compound; symmetry; case; method; result
MgCN2; R-3m; +2% biaxial strain in the (11-20) plane; HSE06; computed E_gap 4.85 eV
GaTaO4; C2/m; -; HSE06; volume per atom 12.4 Å^3/atom